First-principles data

According to Stillinger-Weber (force field), Hg5Se4Te in I-4m2 (+2% uniaxial strain along [001], other dimensions held) has an energy relative to the unstrained cell of 2.405 meV/atom and a uniaxial stress, positive in tension of 1.307 GPa.

At the GGA-PBE level, high quartz (silicon dioxide) (biaxially strained by -1.5% in the (10-10) plane) (remark: doubtful) shows an energy relative to the unstrained cell of 4.439 meV/atom.

According to SevenNet-l3i5 (machine-learned potential), Sr2TiMnO6 in P4/mmm, No. 123 (biaxially strained by +1.6% in the (001) plane) (remark: not the ground state) has an energy relative to the unstrained cell of 4.795 meV/atom and a mean in-plane stress, positive in tension of 3.975 GPa.

At the RPBE level, ordered Hf0.25Zr0.75N in P4/mmm, No. 123 (+2.4% biaxial strain parallel to (001), zero out-of-plane strain) (remark: doubtful: it includes the strain energy of another functional's geometry) shows an energy relative to the unstrained cell of 7.967 meV/atom.

According to bond-order (force field), ordered Cd0.8Zn0.2Te in Imm2, No. 44 (biaxially strained by -1% in the (001) plane) has an energy relative to the unstrained cell of 1.112 meV/atom and a mean in-plane stress, positive in tension of -0.549 GPa.

At the PET-OMAD-S (machine-learned potential) level, Sc2InAl3N6 in Amm2, No. 38 (biaxially strained by +2% in the (001) plane) shows an energy relative to the unstrained cell of 8.328 meV/atom and a mean in-plane stress, positive in tension of 6.397 GPa.

At the PET-OMAD-S (machine-learned potential) level, TiHfCN in P4/mmm, No. 123 (biaxially strained by +0.5% in the (001) plane) shows an energy relative to the unstrained cell of 1.080 meV/atom and a mean in-plane stress, positive in tension of 3.167 GPa.

At the GGA-PBEsol level, ordered Sn0.5Si0.5O2 in Cmmm, No. 65 ([001] axis strained uniaxially by +1%) shows an energy relative to the unstrained cell of 1.100 meV/atom and a uniaxial stress, positive in tension of 3.623 GPa.

At the PET-OMat-S (machine-learned potential) level, BiAlO3 in R3m, No. 160 (biaxially strained by +0.5% in the (0001) plane) shows an energy relative to the unstrained cell of 0.621 meV/atom and a mean in-plane stress, positive in tension of 1.715 GPa.

At the GGA-PBEsol level, strontium lanthanum gallate in I4mm, No. 107 (+1.5% biaxial strain parallel to (110), zero out-of-plane strain) shows an energy relative to the unstrained cell of 5.819 meV/atom and a mean in-plane stress, positive in tension of 5.064 GPa.

At the PET-OMAD-S (machine-learned potential) level, Ge2HfN4 in Pm, No. 6 (biaxially strained by +3% in the (010) plane) shows an energy relative to the unstrained cell of 23.00 meV/atom and a mean in-plane stress, positive in tension of 8.798 GPa.

According to rev-vdW-DF2, W3MoSe8 in P-6m2 (+1.5% uniaxial strain along [1-100]) has an energy relative to the unstrained cell of 2.477 meV/atom and a uniaxial stress, positive in tension of 2.585 GPa.

At the GGA-PBEsol level, In5Ga3P3Sb5 in Pm, No. 6 (biaxially strained by +1.2% in the (100) plane) shows an energy relative to the unstrained cell of 1.951 meV/atom and a mean in-plane stress, positive in tension of 0.972 GPa.

At the GGA-PBEsol level, CdCu3O4 in Pm (+3.6% biaxial strain in the (001) plane, other dimensions held) (remark: doubtful) shows an energy relative to the unstrained cell of 25.72 meV/atom.

According to GGA-PBE, titanium orthosilicate in Cmmm, No. 65 (biaxially strained by -0.8% in the (010) plane) has an energy relative to the unstrained cell of 3.023 meV/atom and a mean in-plane stress, positive in tension of -6.061 GPa.

At the GFN1-xTB (tight binding) level, wurtzite cuprous chloride in P63mc, No. 186 ([1-100] axis strained uniaxially by +2%) shows an energy relative to the unstrained cell of 0.938 meV/atom and a uniaxial stress, positive in tension of 0.730 GPa.

At the GGA-PBE level, Ba2CaWO6 in I4/m (+2.4% biaxial strain in the (110) plane, other dimensions held) shows an energy relative to the unstrained cell of 14.44 meV/atom and a mean in-plane stress, positive in tension of 5.941 GPa.

According to MACE-MPA-0 (machine-learned potential), SnWO5 in Pmc21, No. 26 ([001] axis strained uniaxially by -2%) has an energy relative to the unstrained cell of 0.633 meV/atom and a uniaxial stress, positive in tension of -0.554 GPa.

At the DFT-LDA level, Mg2Zn3O5 in Imm2 (-2.25% biaxial strain in the (001) plane) shows an energy relative to the unstrained cell of 3.366 meV/atom and a mean in-plane stress, positive in tension of -2.171 GPa.

At the MACE-MPA-0 (machine-learned potential) level, Sr2MnCoO6 in P4/mmm, No. 123 (-2.4% biaxial strain parallel to (100), zero out-of-plane strain) shows an energy relative to the unstrained cell of 11.37 meV/atom and a mean in-plane stress, positive in tension of -6.918 GPa.

According to r²SCAN, In2AlSb2As in P3m1, No. 156 (biaxially strained by +1.2% in the (0001) plane) has an energy relative to the unstrained cell of 2.973 meV/atom and a mean in-plane stress, positive in tension of 1.268 GPa.

According to MACE-MPA-0 (machine-learned potential), HfZr4CN4 in R-3m, No. 166 (+3% biaxial strain parallel to (11-20), zero out-of-plane strain) has an energy relative to the unstrained cell of 38.61 meV/atom and a mean in-plane stress, positive in tension of 15.30 GPa.

According to Stillinger-Weber (force field), ordered CdSe0.625Te0.375 in P3m1, No. 156 (biaxially strained by -2% in the (0001) plane) has an energy relative to the unstrained cell of 7.242 meV/atom and a mean in-plane stress, positive in tension of -1.949 GPa.

At the GGA-PBEsol level, hafnium silicon selenide in P4/nmm, No. 129 (biaxially strained by +1% in the (001) plane) (remark: doubtful) shows an energy relative to the unstrained cell of 1.941 meV/atom.